First-principles data

La4Zn4Ge2InSn [No. 44] by GGA-PBEsol (remark: doubtful: the cell and its end members may not have kept one structure) -> ΔE_mix vs. P-6m2 La2Zn2GeSn and P-6m2 La2Zn2GeIn 4.805 meV atom⁻¹